First-principles data

Calculations on a gallium substitutional on indium (site 3 of 5) in In5Al2P7 (P1) (1/10 substitution) with LDA (remark: doubtful: it includes the strain energy of another functional's geometry) yield a substitution energy of -0.33 eV.
Calculations on the (11-20) surface of InAu2Sb (R-3m) (4.2 Å film) with PET-OMAD-S (machine-learned potential) yield a surface energy of 0.57 J/m2.
Calculations on TiAuCuIn (F-43m) with r²SCAN yield a lattice constant a of 6.427 Å, a density of 10.59 g/cm³, a mean distance to the nearest neighbour of 2.783 Å and a shortest distance between two atoms of 2.783 Å.
Calculations on the Sr2AgZn(110) surface (P4/mmm) (5.4 Å thick) with GGA-PBEsol yield a surface energy of 0.55 J/m2.
With HSE, we obtain for the Ag8Sn(001) surface (I4/mmm) (4.1 Å thick) a work function of 4.14 eV.
Calculations on Hf15Te10Br2 (Cm) (close pair) with GGA-PBEsol yield a density of states within about 0.4 eV of the Fermi level of 0.505 states/eV per atom.
With GGA-PBEsol, we obtain for a neutral aluminum vacancy defect in Y3CuAl3Ge2 (P31m) (relative to the pure elements, supercell of 27 atoms) a formation energy of 1.67 eV.
With rev-vdW-DF2, we obtain for the (110) surface of Au8Ga2Sb (C2/m) (11.2 Å film) (remark: doubtful: it includes the strain energy of another functional's geometry) a surface energy of 0.72 J/m2.